[ωB97X-D3(BJ)] gaseous Ta(SiMe3)F4, name: tetrafluoro(trimethylsilyl)tantalum: Hirshfeld charge of the tantalum atom = 0.79 e, Hirshfeld charge on the trimethylsilyl ligand = 0.09 e, Hirshfeld (stockholder) charge of each F atom = -0.22 e
[ωB97X-D3(BJ)] gaseous Ta(NtBu)Cl, name: (tert-butylimido)chlorotantalum: Hirshfeld charge of the tantalum atom = 0.40 e, NtBu Hirshfeld charge = -0.21 e, Hirshfeld charge of the chlorine atom = -0.19 e